Calculated properties

At the WC level, SrPbZnReO6 (I-4) (remark: doubtful: it includes the strain energy of another functional's geometry) shows a ΔH_mix relative to Sr2ZnReO6 (I4/m) and Pb2ZnReO6 (I4/m) of 1.056 meV atom⁻¹.